Simulation summary

With r2SCAN meta-GGA, we obtain for tetragonal PtRu2Ti3 (space group P4/mmm) an average DOS within approximately ±0.2 eV of the Fermi level of 0.850 states/eV per atom.
With r2SCAN meta-GGA, we obtain for tetragonal Ni2Pt2Co3Mn (space group P-4m2) (at 4 GPa) a volume strain ε_V of -1.829 %.
Calculations on rhombohedral CrTi2N (space group R3m) with MACE-MPA-0 (machine-learned potential) yield a stiffness matrix element C11 of -0.66 GPa, a stiffness matrix element C12 of 403.1 GPa, a stiffness matrix element C13 of 75.03 GPa, a stiffness matrix element C33 of 232.8 GPa and a stiffness matrix element C44 of 2.08 GPa.
With r2SCAN meta-GGA, we obtain for Ta6O (space group C2/m) (at 3 GPa) a cell parameter a of 9.367 Å, a unit-cell parameter b of 11.23 Å, a unit cell dimension c of 5.092 Å, a density ρ of 16.19 g cm⁻³, a mean nearest-neighbour distance of 2.269 Å and a min. O–1NN distance of 2.182 Å.